Calculations on BaSbTe2F (P21/c) with TASK yield a computed band-gap energy of 0.99 eV.

With PBEsol+DMFT, we obtain for TaWMo2Co12 (P-6m2) (-1% biaxial strain in the (0001) plane) a max. long-lived d moment (PM state) of 0.249 μB, a maximum equal-time d-shell moment of 1.768 μB and a mass enhancement m*/m of 1.532.

With PBEsol, we obtain for RbAgBr3 (I4/m) a cell volume per atom of 29.9 A^3/atom.

With rVV10, we obtain for C10H24P2O4 (No. 12) a cell volume per atom of 9.3 A^3/atom.

Calculations on KSbF4 (No. 5) with r²SCAN (remark: doubtful: two programs disagree under PBEsol) yield a cell parameter a of 7.645 angstrom, a c of 6.334 angstrom and an angle between the a and c axes of the conventional cell of 107.0 deg.

With HSE06+D3, we obtain for C16H12Se2 (No. 14) (remark: doubtful: the result may have an error that comes from the set-up or the analysis) an effective mass of electrons of 6.73 m_e.

With PBEsol, we obtain for MnFe3Ga4 (No. 123) an elastic stiffness coefficient c44 of 127.7 GPa, a ν_VRH of 0.299, a longitudinal sound velocity vl (polycrystalline) of 5.833 km/s, a polycrystalline shear wave velocity of 3.125 km/s and a Debye temperature from elastic constants of 455.9 K.

Calculations on wolframite InTaO4 (No. 13) with SevenNet-l3i5+D3(BJ) (machine-learned potential) yield a heat of formation of -2.40 eV/atom.

Calculations on Pu4BiPb3 (No. 221) with PET-OMat-S (machine-learned potential) (remark: not the ground state) yield a bulk modulus of 47 GPa.

Calculations on SrRh2SiGe (I4mm) with PBEsol+DMFT yield a max. long-lived d moment (PM state) of 0.043 μB, a maximum equal-time d-shell moment of 1.152 μB and a mass enhancement m*/m of 1.043.

Calculations on PbTi2SnO6 (No. 225) with SevenNet-l3i5 (machine-learned potential) yield a heat of formation of -2.23 eV/atom.

Calculations on Hf2IrRhMn2Ga2 (No. 115) with r²SCAN yield a power reflection coefficient at 589 nm of 53.26 %, a RI at 589 nm of 3.549, a k at 589 nm of 3.111, a RI at 193 nm of 1.739 and a k at 193 nm of 2.375.